Computed values

The (11-20) face of RbNaPb2As2 [P3m1, no. 156] (8.5-Å-thick slab) was studied in AM05, where its electron affinity equals 2.63 eV.
Within HSE12, the (110) face of Bi2Ge2O7 [C2/m, no. 12] (11.3-Å-thick slab) is found to have a calculated band gap of 3.82 eV.